First-principles data

PET-OMAD-S (machine-learned potential) gives the (001) facet of orthorhombic Nb2CN [Pmmn, #59] (18.8 Å film) a surface energy of 2.01 J/m².
DFT-PBEsol predicts that monoclinic SnGe2SiO8 [Pm, #6] has a volume of 9.7 Å³ per atom.
PET-OMat-S (machine-learned potential) predicts that trigonal Sn5SiGe6 [P3m1, #156] has a formation energy of 0.06 eV per atom.
revTPSS gives cubic FeNi3O4 [Pm-3m, #221] (remark: not the ground state) a largest spin moment on one atom of 3.806 μB.
DFT-r2SCAN predicts that a neutral interstitial Cu atom in CuAu-I Ga0.5Al0.5As (32-atom cell, from the pure elements) (remark: doubtful: it includes the strain energy of another functional's geometry) has a formation energy of 2.06 eV.
DFT-PBEsol predicts that the (0001) facet of α-titanium [P63/mmc, #194] (9.2 Å film) has a mean distance to the nearest neighbour of 2.707 Å, a distance between the film's outermost nuclei of 6.662 Å and a shortest distance between two atoms of 2.707 Å.
DFT-PBE gives the (0001) facet of phenacite-type germanium nitride (7.8 Å film) a mean distance to the nearest neighbour of 1.813 Å, a distance between the film's outermost nuclei of 6.897 Å and a shortest distance between two atoms of 1.740 Å.
LDA (VWN) predicts that the (010) surface of NbV [Cmmm] (18.6 Å film) (remark: doubtful: it includes the strain energy of another functional's geometry) has a surface energy of 2.39 J/m².